Calculated properties

Calculations on ZnFeF4 [Cmmm, No. 65] with r2SCAN+U yield a V/N of 11.9 Å³ per atom.

Calculations on Na2AgMnCl6 [P2_1/c, No. 14] with r2SCAN+U yield a density ρ of 3.14 g/cm^3, an energy above the convex hull of competing phases of 6 meV/atom and a DOS(EF) of 0.16 per eV per atom.

With r2SCAN+rVV10, we obtain for LiNiF3 [P1] a density ρ of 4.10 g/cm^3, an energy above the convex hull of competing phases of 22 meV/atom and a crystal binding energy relative to isolated atoms of 4.46 eV per atom.

With r²SCAN, we obtain for U5Co6B2 [P6/mmm, No. 191] a net magnetization of 0.16 μB per atom.

With GGA-PBE, we obtain for (H3O)CaF3 [R3c, No. 161] a calculated E_gap of 6.87 eV.

Calculations on KTlF4 [P2/c, No. 13] with r²SCAN yield a V/N of 15.4 Å³ per atom.

With r2SCAN+U fit to orders, we obtain for ferric antimonate [Cmmm, No. 65] (transition: Néel) a Weiss constant from a fit to ordered spin states of -152 K.

Calculations on MgV3O4 [C2/m, No. 12] with r2SCAN+U yield a V/N of 9.9 Å³ per atom.

With PBEsol against the same mixture, we obtain for MoBe22 [Fd-3m, No. 227] (compare: mixture) a formation energy with respect to competing phases (PBEsol) of 22 meV/atom.

Calculations on tyrrellite (CuCo2Se4) with r2SCAN+rVV10 yield a density ρ of 6.79 g/cm^3, an energy above the convex hull of competing phases of -42 meV/atom, a crystal binding energy relative to isolated atoms of 3.93 eV per atom and a DOS(EF) of 0.47 per eV per atom.

Calculations on Rb2NiCoCl6 [P4/mmm] with r2SCAN+U+rVV10 yield a calculated direct gap Eg^dir of 2.71 eV.

With r²SCAN, we obtain for BaTh2FeAs6 [P2_1/m, No. 11] a V/N of 24.6 Å³ per atom.

With r²SCAN, we obtain for Re2MnNiSi2 [Ama2] a net magnetization of 0.00 μB per atom.

Calculations on Pb2ZnTeO6 [R3] with HSE06 yield a calculated direct gap Eg^dir of 3.47 eV, a density ρ of 8.93 g/cm^3 and an energy above the convex hull of competing phases of 51 meV/atom.

Calculations on Rb2CuHgBr6 [P1, No. 1] with r2SCAN+rVV10 yield a calculated direct gap Eg^dir of 0.89 eV.

Calculations on Ta2Ir [P63/mmc] with r²SCAN yield a formation energy per atom of -0.33 eV per atom.

Calculations on NbTeSe [P6_3mc, No. 186] with LDA yield a V/N of 22.4 Å³ per atom.

Calculations on K3AcBr6 [R3] with r2SCAN0 yield a V/N of 41.4 Å³ per atom.

Calculations on KVAs [P4/nmm, No. 129] with r²SCAN yield a largest local moment of 1.50 Bohr magnetons, a magnetization of 0.00 T, an unsigned degree of spin polarisation at EF of 0.0 % and a min(E_non-FM) − EFM of -93.7 meV per magnetic atom.

Calculations on Ru2MnSn [Fm-3m, No. 225] with r²SCAN yield a formation energy per atom of -0.22 eV per atom.

With r2SCAN+rVV10, we obtain for PbRuO3 [Fd-3m] a V/N of 13.4 Å³ per atom.

With HSE06, we obtain for Th2ZrO6 [Cm, No. 8] a calculated E_gap of 5.44 eV.

With r²SCAN, we obtain for Li4CrO4 [Cmcm, No. 63] a current spin polarization along the optimal direction of 0.0 %, a maximal altermagnetic spin-splitting energy of 0.00 eV and an average altermagnetic (AM) splitting of opposite-spin bands of 0.000 eV.

With r2SCAN+D4, we obtain for dehydroxylated pyrophyllite (Al2Si4O11) a formation energy per atom of -3.10 eV per atom.